Formula	Space group	Case	Theory	Result
Co2 P2 Ta1	P3̄m1	at the lattice parameters of ZrCo₂P₂	LDA	DOS near E_F (about ±0.2 eV) 0.585 states/eV per atom
Ag1 B1	P3̄m1	-	TM	DOS near E_F (about ±0.2 eV) 0.342 states/eV per atom; Fermi velocity averaged over the Fermi surface 8.054 10⁵ m/s
Rh3PtGa2	P2/m	+3% biaxial strain in the (001) plane, other dimensions held	HISS	DOS near E_F (about ±0.2 eV) 0.444 states/eV per atom; E_strain 37.24 meV atom⁻¹; average of the two in-plane principal stresses (tension taken as positive) 12.92 GPa
Au1 Bi3 Co1	P2₁/m	(001)-plane biaxial strain: +1%	PBEsol	DOS near E_F (about ±0.2 eV) 0.587 states/eV per atom; E_strain 1.354 meV atom⁻¹; average of the two in-plane principal stresses (tension taken as positive) 0.951 GPa